DFT results

cubic IrK2RbH6 (Fm-3m, #225), neutral Rb on the K site, 30-atom host supercell / rev-vdW-DF2 / theoretical largest energy gap near the Fermi level: 3.254 eV / theoretical E_gap (HOMO-LUMO): 3.254 eV
rhombohedral WK₃O₃F₃ (R3, rhombohedral) / HSE06 / theoretical largest energy gap near the Fermi level: 6.194 eV / theoretical E_gap (HOMO-LUMO): 6.194 eV; vs experiment: WK3O3F3 (phase not stated): band gap 4.3 eV (single crystal, inter-band transition energy)